- cubic Ti-Ru-Ir-Al compound TiRuIrAl (space group F-43m, cubic), (110) surface, t_film = 8.5 Å: MACE-MPA-0 (machine-learned potential) E_surf 2.38 J/m2